Calculated properties

At the GGA-PBEsol level, Ti3Cu3S8 (R-3m) shows a unit-cell parameter a of 6.898 Å, a lattice constant c of 17.39 Å, a volumetric mass density of 4.108 g/cc, an average nearest-neighbor distance of 2.273 Å and a mean separation ⟨d⟩ between copper and its 4 closest neighbors of 2.285 Å.
According to r²SCAN+SOC, SrAuAs (P-6m2) has a D(E) averaged from about 0.2 eV below to about 0.2 eV above EF of 0.044 states/eV per atom.